When the reaction SiHF3* → SiF3* + H* on W(110) is calculated with rev-vdW-DF2 (remark: not checked against measurements), the reaction energy (each species adsorbed separately) is -1.64 eV.
When a vacancy of Al next to a vacancy of N in wurtzite AlN (P63mc) (charge -1, spin 1/2, about Cs symmetry, nucleus: Al with 4 N at 1.88 to 1.90 Å, 3.02 Å from the atom with the most spin, mean of 2 alike) is calculated with r2SCAN on HSE06 geometries (remark: the isotropic part lacks core polarization), the isotropic ²⁷Al hyperfine coupling a is 6.42 MHz and the axial ²⁷Al hyperfine coupling b (A∥ = a + 2b) is 0.50 MHz.
When an isolated neutral Sc–Tl atom pair (lowest state found, referenced to the free atoms) is calculated with scalar-relativistic MP2 (remark: not checked against measurements; lacks spin-orbit coupling, which matters here; less sure, as one determinant describes the pair poorly), the interaction energy (2 Å apart) is 3.737 eV.
When one CH4 molecule in low-k organosilicate glass (SiCOH) with a 1:3 CH3:Si ratio (Si30C10O55H30 supercell) (most favorable site in one cell, center to nearest glass atom 3.06 Å before insertion, shortest contact after insertion 2.83 Å for H–H) is calculated with PBE0-D3(BJ) on r2SCAN+rVV10 geometries (remark: not checked against measurements; the glass is a bond-switching model), the solution energy (from the free gas, negative if bound) is -0.32 eV.